First-principles data

1. Sn5Si7 (Pmm2), neutral Si vacancy (site 5 of 7), 24-atom cell, Sn-rich: DFT-LDA energy of formation 2.50 eV